Simulation summary

Compound; Space group; System; Functional; Remark; Result
TaNbC2; P4/mmm; -; r²SCAN; -; "DOS near E_F (about ±0.2 eV) 0.320 states/eV per atom; average Fermi velocity 9.097 10⁵ m/s"
rhombohedral Bi₂CuLiS₆; R3; -; r²SCAN; -; DOS near E_F (about ±0.2 eV) 0.635 states/eV per atom
B2 PtAl; Pm-3m; -; PBE; -; "DOS near E_F (about ±0.2 eV) 0.336 states/eV per atom; average Fermi velocity 10.05 10⁵ m/s"
trigonal CuFe₂Ni; P3m1; -; LAK; -; "DOS near E_F (about ±0.2 eV) 0.636 states/eV per atom; average Fermi velocity 3.709 10⁵ m/s; spin polarization around the Fermi energy -61.06 %; max. atomic spin moment m_s 2.912 μB"
tetragonal MoS₅Zr; I4mm; at 2 GPa; PBEsol; -; DOS near E_F (about ±0.2 eV) 0.499 states/eV per atom
tetragonal NbO₆Sr₂Ti; P4/mmm; -0.8% uniaxial strain along [001]; AM05; -; DOS near E_F (about ±0.2 eV) 0.199 states/eV per atom
hexagonal BNi₆Si₂; P6̄2m; +1% biaxial strain in the (0001) plane, other dimensions held; PBE; -; "DOS near E_F (about ±0.2 eV) 0.472 states/eV per atom; energy difference ΔE with respect to the unstrained lattice 3.004 meV per atom; avg. in-plane stress (+ = tension) 4.497 GPa"
cubic CaCoO₃; Pm3̄m; at 4 GPa; PBEsol; -; "DOS near E_F (about ±0.2 eV) 0.658 states/eV per atom; spin polarization around the Fermi energy -76.77 %; max. atomic spin moment m_s 1.756 μB"
rhombohedral C₅NbTa₂Ti₂; R3m; -3% uniaxial strain along [1-100]; PBEsol; -; "DOS near E_F (about ±0.2 eV) 0.290 states/eV per atom; energy difference ΔE with respect to the unstrained lattice 15.52 meV per atom; uniaxial tensile stress (negative in compression) -15.82 GPa"
hexagonal GeHf₂O₃; P6̄m2; -; SCAN; -; DOS near E_F (about ±0.2 eV) 0.590 states/eV per atom
hexagonal Co2Ge; P63/mmc; -; PBEsol; -; DOS near E_F (about ±0.2 eV) 1.062 states/eV per atom
hexagonal HfN₂W; P6̄m2; +3% biaxial strain in the (0001) plane; optB88-vdW; -; "DOS near E_F (about ±0.2 eV) 0.394 states/eV per atom; average Fermi velocity 3.081 10⁵ m/s; energy difference ΔE with respect to the unstrained lattice 31.65 meV per atom; avg. in-plane stress (+ = tension) 14.26 GPa"
rock-salt yttrium monotelluride; -; -; LDA; -; "DOS near E_F (about ±0.2 eV) 0.515 states/eV per atom; average Fermi velocity 8.609 10⁵ m/s"
rhombohedral CHf₂N₂Zr₂; R3m; +1.5% biaxial strain in the (0001) plane, other dimensions held; PBE; -; "DOS near E_F (about ±0.2 eV) 0.470 states/eV per atom; energy difference ΔE with respect to the unstrained lattice 8.881 meV per atom; avg. in-plane stress (+ = tension) 6.526 GPa"
cubic Bi₂Cd₃; Pn3̄m; -; PW91; doubtful; DOS near E_F (about ±0.2 eV) 0.400 states/eV per atom
tetragonal Co₂PdTi; P4mm; -; PBEsol; -; "DOS near E_F (about ±0.2 eV) 1.101 states/eV per atom; average Fermi velocity 2.135 10⁵ m/s; spin polarization around the Fermi energy -25.29 %; max. atomic spin moment m_s 1.942 μB"
Hf2NSe; Pmm2; -; MS2; -; "DOS near E_F (about ±0.2 eV) 0.466 states/eV per atom; average Fermi velocity 3.776 10⁵ m/s"
Zr2CN; R-3m; -; PBE+SOC; -; "DOS near E_F (about ±0.2 eV) 0.248 states/eV per atom; average Fermi velocity 8.092 10⁵ m/s"
hexagonal CuLaPb; P6₃/mmc; -; PBE; doubtful; DOS near E_F (about ±0.2 eV) 0.303 states/eV per atom
trigonal CSi₃; P3m1; +2.4% biaxial strain in the (0001) plane; TPSS; -; DOS near E_F (about ±0.2 eV) 0.097 states/eV per atom
NbWMoS6; -; sheet; PBE; -; DOS near E_F (about ±0.2 eV) 0.355 states/eV per atom
trigonal S₆Sn₂V; P3̄m1; -; rev-vdW-DF2; -; "DOS near E_F (about ±0.2 eV) 0.329 states/eV per atom; spin polarization around the Fermi energy 84.34 %; max. atomic spin moment m_s 1.148 μB"
AsInS₄; -; atomically thin sheet; PBE; doubtful: the average over energy may be far from the value at the Fermi level itself, and can even change the other way; DOS near E_F (about ±0.2 eV) 0.380 states/eV per atom
cubic As₄Cu₄Sn; P4̄3m; -; r²SCAN; -; DOS near E_F (about ±0.2 eV) 0.486 states/eV per atom